r2SCAN+rVV10 gives the band of the bend of OH bonded to Si (mixed with the Si-O stretch of OH bonded to Si; motion of the slab's own bonds; the higher in wavenumber of 2 such; one mode per cell) on dried amorphous SiO2 surface exposing strained silicon atoms and bearing 1.4 free OH groups per square nanometer (1.5 nm² cell) (remark: such values missed their lab check in r2SCAN+rVV10; one small patch, and a learned potential made the glass) a harmonic wavenumber of 870 cm-1.
r²SCAN predicts that Al on Si's site next to interstitial O in diamond cubic Si in Fd-3m (charge -1, C1 but nearly Cs symmetry, local vibrational mode: the 2nd highest of 2) has a harmonic wavenumber of 611 cm-1, a harmonic wavenumber (64-site cell, one k-point) of 625 cm-1, a harmonic wavenumber (¹⁸O in place of ¹⁶O at the defect's O) of 608 cm-1 and a harmonic wavenumber (³⁰Si in place of ²⁸Si at a Si 1.59 Å from the defect's O) of 603 cm-1.